DFT results

alpha-Al<sub>2</sub>O<sub>3</sub>, nearest-neighbor Va<sub>O</sub>–Cl<sub>O</sub> pair, charge 0, spin 1/2, about C1 symmetry, nucleus: O with 4 Al at 1.85 to 2.05 Å, 2.95 Å from the atom with the most spin | HSE | principal component of A(¹⁷O) with the smallest absolute value: -33.4 MHz | principal component of A(¹⁷O) with the second-largest magnitude: -33.5 MHz | ¹⁷O principal hyperfine coupling constant (largest in magnitude): -49.4 MHz | core-polarization contribution to the ¹⁷O isotropic hyperfine coupling constant: 3.62 MHz
cubic O<sub>3</sub>Y<sub>2</sub>, point defect Va<sub>Y</sub>, charge +2, spin 3/2, on the Y site with 6 O at a mean 2.28 Å, about C2 symmetry, nucleus: O with 4 Y at 2.28 to 2.31 Å, 6.05 Å from the atom with the most spin, mean of 2 alike | HSE (remark: the state is in doubt; the ground state is unsure) | principal component of A(¹⁷O) with the smallest absolute value: 0.01 MHz | principal component of A(¹⁷O) with the second-largest magnitude: 0.02 MHz | ¹⁷O principal hyperfine coupling constant (largest in magnitude): -3.04 MHz | core-polarization contribution to the ¹⁷O isotropic hyperfine coupling constant: 0.79 MHz
baddeleyite-type HfO<sub>2</sub>, nearest-neighbor N<sub>i</sub>–N<sub>i</sub> pair, charge -1, spin 1/2, about Ci symmetry, nucleus: O with 4 Hf at 2.13 to 2.24 Å, 3.97 Å from the atom with the most spin, mean of 2 alike | HSE | principal component of A(¹⁷O) with the smallest absolute value: -1.75 MHz | principal component of A(¹⁷O) with the second-largest magnitude: -1.87 MHz | ¹⁷O principal hyperfine coupling constant (largest in magnitude): -5.18 MHz | core-polarization contribution to the ¹⁷O isotropic hyperfine coupling constant: 0.80 MHz
m-O<sub>2</sub>Zr, nearest-neighbor Va<sub>O</sub>–Va<sub>O</sub> pair, charge +1, spin 1/2, on the O site with 4 Zr at a mean 2.21 Å and the O site with 3 Zr at a mean 2.09 Å, about C1 symmetry, nucleus: O with 4 Zr at 2.14 to 2.30 Å, 6.09 Å from the atom with the most spin | HSE | principal component of A(¹⁷O) with the smallest absolute value: -11.0 MHz | principal component of A(¹⁷O) with the second-largest magnitude: -11.0 MHz | ¹⁷O principal hyperfine coupling constant (largest in magnitude): -15.0 MHz | core-polarization contribution to the ¹⁷O isotropic hyperfine coupling constant: 0.82 MHz
quartz-type GeO<sub>2</sub>, point defect B<sub>Ge</sub>, charge 0, spin 1/2, about C1 symmetry, nucleus: O with 1 Ge at 1.78 Å, with the most spin | HSE | principal component of A(¹⁷O) with the smallest absolute value: 98.9 MHz | principal component of A(¹⁷O) with the second-largest magnitude: 102 MHz | ¹⁷O principal hyperfine coupling constant (largest in magnitude): -312 MHz | core-polarization contribution to the ¹⁷O isotropic hyperfine coupling constant: 117 MHz
monoclinic hafnium zirconium oxide HfZrO<sub>4</sub> [No. 7], point defect H<sub>i</sub>, polar orthorhombic phase, Hf and Zr in alternate (001) planes, charge 0, spin 1/2, about C1 symmetry, nucleus: O with 2 Hf at 2.12 to 2.27 Å and 2 Zr at 2.14 to 2.22 Å, 2.22 Å from the atom with the most spin | HSE (remark: this charge is never the stable one) | principal component of A(¹⁷O) with the smallest absolute value: -4.81 MHz | principal component of A(¹⁷O) with the second-largest magnitude: -5.62 MHz | ¹⁷O principal hyperfine coupling constant (largest in magnitude): -24.5 MHz | core-polarization contribution to the ¹⁷O isotropic hyperfine coupling constant: 4.16 MHz
α-quartz O<sub>2</sub>Si [No. 154], nearest-neighbor H<sub>i</sub>–Sn<sub>Si</sub> pair, charge 0, spin 1/2, about C1 symmetry, nucleus: O with 2 Si at 1.62 Å, 3.4 Å from the atom with the most spin | HSE | principal component of A(¹⁷O) with the smallest absolute value: -6.16 MHz | principal component of A(¹⁷O) with the second-largest magnitude: -6.18 MHz | ¹⁷O principal hyperfine coupling constant (largest in magnitude): -10.1 MHz | core-polarization contribution to the ¹⁷O isotropic hyperfine coupling constant: 0.76 MHz
β-Ga<sub>2</sub>O<sub>3</sub>, point defect W<sub>Ga</sub>, charge +2, spin 1/2, on the Ga site with 6 O at a mean 2.00 Å, about Cs symmetry, nucleus: O with 3 Ga at 1.91 to 2.12 Å and 1 W at 2.07 Å, 2.07 Å from the atom with the most spin, mean of 2 alike | HSE | principal component of A(¹⁷O) with the smallest absolute value: 3.10 MHz | principal component of A(¹⁷O) with the second-largest magnitude: 3.66 MHz | ¹⁷O principal hyperfine coupling constant (largest in magnitude): -8.08 MHz | core-polarization contribution to the ¹⁷O isotropic hyperfine coupling constant: 1.50 MHz
InGaZnO4 [P2/m], interstitial F next to interstitial F, Ga and Zn ordered in rows, charge -1, spin 1/2, about Cs symmetry, nucleus: O with 1 Ga at 1.97 Å and 3 In at 2.15 to 2.24 Å, 2.48 Å from the atom with the most spin, mean of 2 alike | HSE (remark: this charge is never the stable one) | principal component of A(¹⁷O) with the smallest absolute value: -2.06 MHz | principal component of A(¹⁷O) with the second-largest magnitude: -2.17 MHz | ¹⁷O principal hyperfine coupling constant (largest in magnitude): -24.5 MHz | core-polarization contribution to the ¹⁷O isotropic hyperfine coupling constant: 6.01 MHz
zircon-type HfO<sub>4</sub>Si, point defect Si<sub>Hf</sub>, charge +1, spin 1/2, about C1 symmetry, nucleus: O with 1 Si at 1.57 Å and 1 Hf at 2.05 Å, 2.57 Å from the atom with the most spin | HSE (remark: a lower, rearranged state exists) | principal component of A(¹⁷O) with the smallest absolute value: 2.84 MHz | principal component of A(¹⁷O) with the second-largest magnitude: 3.14 MHz | ¹⁷O principal hyperfine coupling constant (largest in magnitude): -45.8 MHz | core-polarization contribution to the ¹⁷O isotropic hyperfine coupling constant: 13.6 MHz
bixbyite In<sub>2</sub>O<sub>3</sub> [No. 206], nearest-neighbor O<sub>i</sub>–H<sub>i</sub> pair, charge 0, spin 1/2, about C1 symmetry, nucleus: O with 4 In at 2.16 to 2.22 Å, 2.52 Å from the atom with the most spin | HSE (remark: this charge is never the stable one) | principal component of A(¹⁷O) with the smallest absolute value: -6.69 MHz | principal component of A(¹⁷O) with the second-largest magnitude: -6.83 MHz | ¹⁷O principal hyperfine coupling constant (largest in magnitude): -56.0 MHz | core-polarization contribution to the ¹⁷O isotropic hyperfine coupling constant: 14.0 MHz
hexagonal La<sub>2</sub>O<sub>3</sub> [No. 164], nearest-neighbor H<sub>i</sub>–Va<sub>O</sub> pair, charge -2, spin 3/2, on the O site with 4 La at a mean 2.39 Å, about C3v symmetry, nucleus: O with 4 La at 2.31 to 2.46 Å, 2.41 Å from the atom with the most spin, mean of 3 alike | HSE (remark: the ground state is unsure) | principal component of A(¹⁷O) with the smallest absolute value: 1.28 MHz | principal component of A(¹⁷O) with the second-largest magnitude: -1.42 MHz | ¹⁷O principal hyperfine coupling constant (largest in magnitude): -3.23 MHz | core-polarization contribution to the ¹⁷O isotropic hyperfine coupling constant: 1.45 MHz